Simulation summary

Compound & Space group & Theory & Mean atomic volume [Å3/atom] \\
\hline
orthorhombic AgAuCaSiGe & C222$_1$, #20 & DFT-PBEsol & 19 \\
rhombohedral ordered Hg$_{0.25}$Zn$_{0.75}$S$_{0.75}$Se$_{0.25}$ & R3m, #160 & Stillinger-Weber (force field) & 22 \\